We ran r2SCAN meta-GGA on Ta2FeRh in P4/mmm and found that its ε_2^inter(3 eV) is 18 and its ε_2^inter(5 eV) is 14.
When LaYPt₂Si₂ in P3̄m1 is calculated with r2SCAN meta-GGA, the ε_2^inter(0.5 eV) is 56, the ε_2^inter(0.75 eV) is 44, the ε_2^inter(1 eV) is 27, the ε_2^inter(1.25 eV) is 22, the ε_2^inter(1.5 eV) is 21 and the ε_2^inter(2 eV) is 9.4.
We ran r2SCAN meta-GGA on Nb₆AlSb in Pm3̄ and found that its ε_2^inter(0.5 eV) is 90, its ε_2^inter(0.75 eV) is 60, its ε_2^inter(1 eV) is 42, its ε_2^inter(1.25 eV) is 45, its ε_2^inter(1.5 eV) is 34 and its ε_2^inter(2 eV) is 27.
When Sc₅PtCu₄ in P4/mmm is calculated with r2SCAN meta-GGA, the ε_2^inter(3 eV) is 6.8 and the ε_2^inter(5 eV) is 11.
When Ti₂Rh₂Sn in P4/mbm is calculated with r2SCAN meta-GGA, the ε_2^inter(3 eV) is 21 and the ε_2^inter(5 eV) is 10.
When Ba₃Tl₄Sb₄ in Immm is calculated with r2SCAN+rVV10, the ε_2^inter(0.5 eV) is 22, the ε_2^inter(0.75 eV) is 20, the ε_2^inter(1 eV) is 17, the ε_2^inter(1.25 eV) is 16, the ε_2^inter(1.5 eV) is 16 and the ε_2^inter(2 eV) is 22.
We ran r2SCAN meta-GGA on Y2NiRu in Amm2 and found that its ε_2^inter(0.5 eV) is 72, its ε_2^inter(0.75 eV) is 50, its ε_2^inter(1 eV) is 38, its ε_2^inter(1.25 eV) is 33, its ε_2^inter(1.5 eV) is 28 and its ε_2^inter(2 eV) is 22.
When BaAl₂Sn₂ in P4/nmm is calculated with r2SCAN meta-GGA, the ε_2^inter(3 eV) is 18 and the ε_2^inter(5 eV) is 4.6.
When Zr3Ga3Al in C2/m is calculated with r2SCAN meta-GGA, the ε_2^inter(0.5 eV) is 78, the ε_2^inter(0.75 eV) is 40, the ε_2^inter(1 eV) is 24, the ε_2^inter(1.25 eV) is 22, the ε_2^inter(1.5 eV) is 22 and the ε_2^inter(2 eV) is 18.
We ran r2SCAN meta-GGA on Ca₁₂Ag₆In in Im3̄ and found that its ε_2^inter(3 eV) is 4.0 and its ε_2^inter(5 eV) is 2.6.
We ran r2SCAN meta-GGA on ZrNi₄B in P6/mmm and found that its ε_2^inter(3 eV) is 11 and its ε_2^inter(5 eV) is 7.1.
When Sc₂Ru₅GaSi₂ in P4/mbm is calculated with r2SCAN meta-GGA, the ε_2^inter(3 eV) is 19 and the ε_2^inter(5 eV) is 9.6.
We ran r2SCAN+rVV10 on Ba₄InI₂Br in P2/m and found that its ε_2^inter(0.5 eV) is 25, its ε_2^inter(0.75 eV) is 16, its ε_2^inter(1 eV) is 12, its ε_2^inter(1.25 eV) is 9.0, its ε_2^inter(1.5 eV) is 6.3 and its ε_2^inter(2 eV) is 4.6.
When Pd₃Bi in Pmma is calculated with r2SCAN meta-GGA, the ε_2^inter(0.5 eV) is 87, the ε_2^inter(0.75 eV) is 65, the ε_2^inter(1 eV) is 50, the ε_2^inter(1.25 eV) is 39, the ε_2^inter(1.5 eV) is 29 and the ε_2^inter(2 eV) is 22.
When Co₄Ga in I4/m is calculated with r2SCAN meta-GGA, the ε_2^inter(3 eV) is 10 and the ε_2^inter(5 eV) is 6.1.
When Ti₂NbCu₂Zn₅ in P4/mbm is calculated with r2SCAN meta-GGA, the ε_2^inter(3 eV) is 13 and the ε_2^inter(5 eV) is 10.